DFT results

With r2SCAN with HSE06 band edges, we obtain for Mg incorporated on the Tm sublattice (Mg<sub>Tm</sub>) in cubic NbTmBa<sub>2</sub>O<sub>6</sub> (space group Fm-3m) (under the most favorable growth conditions for the defect) (remark: further charges may be stable) a formation energy at the VBM for charge state +1 of 0.43 eV, a formation energy at the VBM for charge state 0 of 1.13 eV and a formation energy at the VBM for charge state -1 of 1.93 eV. With r2SCAN with HSE06 band edges, we obtain for Cl incorporated on the O sublattice (Cl<sub>O</sub>) in ferroelectric NbLiO<sub>3</sub> (under the most favorable growth conditions for the defect) (remark: further charges may be stable) a formation energy at the VBM for charge state +1 of -2.19 eV and a formation energy at the VBM for charge state 0 of 2.22 eV.